## TlBi$_{3}$O$_{4}$Cl$_{2}$ [No. 38]
r²SCAN+rVV10 results
electron effective mass for density of states calculations: 0.38 m₀
conduction band effective density of states N$_{c}$ at 300 K: 5.9e+18 cm⁻³
energy separation between the two lowest conduction bands: 0.96 eV
m$_{h}$*: 2.2 m₀
valence-band density-of-states effective mass: 4.5 m₀
effective density of states in the valence band at 300 K: 2.4e+20 cm⁻³

## C16H14N2O2S [P-1]
r²SCAN+rVV10 results
electron effective mass for density of states calculations: 8.3 m₀
conduction band effective density of states N$_{c}$ at 300 K: 6e+20 cm⁻³
energy separation between the two lowest conduction bands: 0.26 eV
m$_{h}$*: 13 m₀
valence-band density-of-states effective mass: 9.3 m₀
effective density of states in the valence band at 300 K: 7.1e+20 cm⁻³

## Sr$_{4}$IrO$_{6}$ [No. 167]
r2SCAN results
electron effective mass for density of states calculations: 4.8 m₀
conduction band effective density of states N$_{c}$ at 300 K: 2.6e+20 cm⁻³
splitting between the lowest CB and the next like-spin CB: 0.00 eV
exchange splitting between the conduction band minima of the two spin channels: 2.57 eV
m$_{h}$*: 2.3 m₀
valence-band density-of-states effective mass: 2.5 m₀

## CdAu$_{2}$O$_{4}$ [No. 88]
r2SCAN results
electron effective mass for density of states calculations: 4.5 m₀
conduction band effective density of states N$_{c}$ at 300 K: 2.4e+20 cm⁻³
energy separation between the two lowest conduction bands: 0.52 eV
m$_{h}$*: 2.1 m₀
valence-band density-of-states effective mass: 2.1 m₀
effective density of states in the valence band at 300 K: 7.6e+19 cm⁻³

## LiTl$_{2}$VO$_{4}$ [No. 36]
r2SCAN results
electron effective mass for density of states calculations: 2.6 m₀
conduction band effective density of states N$_{c}$ at 300 K: 1e+20 cm⁻³
energy separation between the two lowest conduction bands: 0.12 eV
m$_{h}$*: 2.3 m₀
valence-band density-of-states effective mass: 5.7 m₀
effective density of states in the valence band at 300 K: 3.5e+20 cm⁻³

## RbNa$_{2}$Bi [No. 59]
r²SCAN+rVV10 results
electron effective mass for density of states calculations: 0.077 m₀
conduction band effective density of states N$_{c}$ at 300 K: 5.4e+17 cm⁻³
energy separation between the two lowest conduction bands: 0.95 eV
m$_{h}$*: 0.73 m₀
valence-band density-of-states effective mass: 1.9 m₀
effective density of states in the valence band at 300 K: 6.4e+19 cm⁻³

## BaSr$_{2}$MgSe$_{4}$ [No. 63]
r²SCAN+rVV10 results
electron effective mass for density of states calculations: 0.47 m₀
conduction band effective density of states N$_{c}$ at 300 K: 8.2e+18 cm⁻³
energy separation between the two lowest conduction bands: 0.23 eV
m$_{h}$*: 1.1 m₀
valence-band density-of-states effective mass: 1.2 m₀
effective density of states in the valence band at 300 K: 3.2e+19 cm⁻³

## Tl$_{2}$OsBr$_{6}$ [No. 139]
r²SCAN+rVV10 results
electron effective mass for density of states calculations: 5.0 m₀
conduction band effective density of states N$_{c}$ at 300 K: 2.8e+20 cm⁻³
splitting between the lowest CB and the next like-spin CB: 0.00 eV
m$_{h}$*: 2.9 m₀
valence-band density-of-states effective mass: 3.7 m₀
effective density of states in the valence band at 300 K: 1.8e+20 cm⁻³

## TlDyCdCl$_{6}$ [No. 163]
r²SCAN+rVV10 results
electron effective mass for density of states calculations: 0.79 m₀
conduction band effective density of states N$_{c}$ at 300 K: 1.8e+19 cm⁻³
energy separation between the two lowest conduction bands: 0.08 eV
m$_{h}$*: 1.4 m₀
valence-band density-of-states effective mass: 2.2 m₀
effective density of states in the valence band at 300 K: 8.5e+19 cm⁻³

## hexagonal elpasolite Cs$_{2}$NaGaF$_{6}$
r2SCAN results
electron effective mass for density of states calculations: 0.50 m₀
conduction band effective density of states N$_{c}$ at 300 K: 8.9e+18 cm⁻³
energy separation between the two lowest conduction bands: 1.35 eV
m$_{h}$*: 35 m₀
valence-band density-of-states effective mass: 26 m₀
effective density of states in the valence band at 300 K: 3.4e+21 cm⁻³

## CaDyCuSe$_{3}$ [No. 63]
r2SCAN results
electron effective mass for density of states calculations: 0.88 m₀
conduction band effective density of states N$_{c}$ at 300 K: 2.1e+19 cm⁻³
energy separation between the two lowest conduction bands: 0.33 eV
m$_{h}$*: 0.89 m₀
valence-band density-of-states effective mass: 1.1 m₀
effective density of states in the valence band at 300 K: 3e+19 cm⁻³

## CsBiCdCl$_{6}$ [No. 149]
r²SCAN+rVV10 results
electron effective mass for density of states calculations: 2.7 m₀
conduction band effective density of states N$_{c}$ at 300 K: 1.1e+20 cm⁻³
energy separation between the two lowest conduction bands: 0.19 eV
m$_{h}$*: 31 m₀
valence-band density-of-states effective mass: 20 m₀
effective density of states in the valence band at 300 K: 2.3e+21 cm⁻³

## CsK$_{2}$LaV$_{2}$O$_{8}$ [No. 11]
r2SCAN results
electron effective mass for density of states calculations: 16 m₀
conduction band effective density of states N$_{c}$ at 300 K: 1.5e+21 cm⁻³
energy separation between the two lowest conduction bands: 0.00 eV
m$_{h}$*: 11 m₀
valence-band density-of-states effective mass: 12 m₀
effective density of states in the valence band at 300 K: 1.1e+21 cm⁻³

## RbAgScCl$_{5}$ [No. 15]
r²SCAN+rVV10 results
electron effective mass for density of states calculations: 1.6 m₀
conduction band effective density of states N$_{c}$ at 300 K: 5.2e+19 cm⁻³
energy separation between the two lowest conduction bands: 0.18 eV
m$_{h}$*: 2.7 m₀
valence-band density-of-states effective mass: 2.4 m₀
effective density of states in the valence band at 300 K: 9.1e+19 cm⁻³

## Pb$_{2}$Cd(BO$_{3}$)$_{2}$ [No. 12]
r2SCAN results
electron effective mass for density of states calculations: 0.54 m₀
conduction band effective density of states N$_{c}$ at 300 K: 1e+19 cm⁻³
energy separation between the two lowest conduction bands: 1.34 eV
m$_{h}$*: 1.2 m₀
valence-band density-of-states effective mass: 3.5 m₀
effective density of states in the valence band at 300 K: 1.6e+20 cm⁻³

## MgMnI4 [R-3m]
r²SCAN+U+rVV10 results
electron effective mass for density of states calculations: 2.8 m₀
conduction band effective density of states N$_{c}$ at 300 K: 1.2e+20 cm⁻³
splitting between the lowest CB and the next like-spin CB: 0.70 eV
exchange splitting between the conduction band minima of the two spin channels: 0.40 eV
m$_{h}$*: 1.9 m₀
valence-band density-of-states effective mass: 3.0 m₀